{"formula": "non-crystalline InGaZnO4", "case": "In atom (bonded to 5 O; 3.05 Å from the defect) at interstitial H (charge -1; as H on metal; nearest metals Zn at 1.7 Å, In at 1.9 Å, Zn at 2.4 Å, In at 3.1 Å and Ga at 3.5 Å)", "xc": "HSE06 on r²SCAN geometries", "remark": "such values missed their lab check, which had only other elements; a learned potential made the glass; usually not the lowest form at this charge", "quadrupole coupling C_Q of ¹¹⁵In [MHz]": -353}
{"formula": "a-SiO2 slab with 4.1 surface OH per nm²", "case": "reaction [C2H3O2]* + HfCp2Cl2 → Cl* + [C2H3O2]Hf(C5H5)2Cl (HfCp2Cl2 = dichlorobis(cyclopentadienyl)hafnium) at a full inhibitor layer of acetic acid (bound by AcOH + OH* → C2H3O2* + H2O; 3.4 per nm²), less one molecule per cell,, 1.45 nm² supercell, gas pressure 10 Pa", "xc": "transition-state theory on rev-vdW-DF2//r²SCAN+rVV10", "remark": "not checked against measurements; one patch of a glass that a learned potential made; the slab has a lower form; with estimated vibrations", "log10 of the net rate per site in s⁻¹, ignoring competing reactions (150 °C)": -20.0, "log10 of the net rate per site in s⁻¹, ignoring competing reactions (250 °C)": -16.7, "log10 of the net rate per site in s⁻¹, ignoring competing reactions (350 °C)": -14.4}